reaction Ru(CH2CHCHCH2)(PhEt)* → Ru(CH2CHCHCH)(PhEt)* + H* on Ru(0001) precovered with 0.6 PhEt per nm², 1.59 nm² cell, PhEt: ethylbenzene
functional: harmonic transition-state theory on optB88-vdW//rev-vdW-DF2
remark: the same calculation in rev-vdW-DF2 missed its lab check on clean surfaces' barriers; may be too fast, as any rise to the separated fragments isn't counted
log10 k_f(200 °C) in s⁻¹: 10.6
log10 k_f(300 °C) in s⁻¹: 11.1
log10 k_f(400 °C) in s⁻¹: 11.4
log10 of the reactive sticking probability at 300 °C, assuming no blocking by the layer: 0.0

SiF₃(a) → SiF₂(a) + F(a) on the Mo(111) facet
functional: harmonic transition-state theory on RPBE//rev-vdW-DF2
log10 k_f(200 °C) in s⁻¹: 9.2
log10 k_f(300 °C) in s⁻¹: 9.9
log10 k_f(400 °C) in s⁻¹: 10.5
log10 k_b (s⁻¹ per site, unit coverages) at 300 °C: 7.6